crystal & case & theory & remark & base-10 logarithm of the equilibrium fractional coverage of the intact adsorbate at 250 °C, without reactions \\
\hline
non-crystalline SiO$_2$ with 4.1 surface OH groups per square nanometer & tricarbonyl(2,3-dimethylbutadiene)ruthenium adsorbed on a full inhibitor layer of butylphosphonic acid (bound by BuPO3H2 + OH* → PC4H10O3* + H2O; 3.4 per nm²), cell footprint 1.45 nm², gas pressure set to 10 Pa & transition-state theory on r²SCAN+rVV10 & not checked against measurements; one patch of a glass that a learned potential made; the slab has a lower form; with estimated vibrations & -9.4 \\